First-principles data

[DFT-r2SCAN] ScW3B4 (Amm2), (001) surface: surface energy = 3.20 J/m2
[DFT-r2SCAN] CaO (P63/mmc), (10-13) surface: surface energy = 1.26 J/m2; vs experiment: CaO (Fm-3m): mean surface energy 1.31 J/m² (heat of solution)
[DFT-r2SCAN] Si2TeO7 (Pa-3): net moment = 0.00 μB/atom
[DFT-HSE06] PbBi3Ge5O14(AsO4) (P1): energy of formation = -1.48 eV/atom
[DFT-r2SCAN] (20-21) Rh1 Sn1 surface (No. 191): work function = 4.61 eV
[DFT-r2SCAN] (110) Si1 Tc2 surface (No. 139): work function = 4.59 eV
[r²SCAN+rVV10] CuGaTeS (I212121), (102) surface: surface energy = 0.53 J/m2
[DFT-r2SCAN] Al1 Ni2 Si1 Sr1 (No. 129): shear modulus = 31 GPa, Young's modulus = 73 GPa
[DFT-HSE06] Ag1 As1 O1 Th1 (No. 166): calculated band gap = 1.36 eV
[DFT-HSE06] Ag15 Al15 Hg2 O32 (No. 166): net moment = 0.00 μB/atom
[PBE0] Cs2 F6 Ga1 Na1 (No. 225): volume = 16.8 Å³/atom
[DFT-r2SCAN] (102) Nb1 Si1 V2 surface (No. 131): surface energy = 2.18 J/m2
[HSE06+D3] In2 S1 Sn1 (No. 122): calculated band gap = 0.42 eV
[the study of doping limits (r²SCAN, against HSE06's band edges)] Cd3 Mg1 Te4 (No. 121): p-type doping limit above the valence-band top = -0.01 eV, n-type doping limit below the conduction-band bottom = -0.19 eV
[DFT-r2SCAN] (211) In1 Pt1 surface (No. 221): work function = 4.47 eV
[DFT-HSE06] Ge7 Hf1 Se7 Y13 (No. 146): net moment = 0.00 μB/atom